We ran r²SCANh on Y$_3$In$_5$O$_{12}$ (Ia$\bar{3}$d, #230) (remark: without LO-TO splitting) and found that its maximum zone-center phonon frequency (no LO-TO splitting) is 701 cm⁻¹.
When scandium orthoaluminate (ScAlO$_3$) (R$\bar{3}$, #148) is calculated with DD-RSH-CAM, the calculated band gap E$_g$ is 8.11 eV.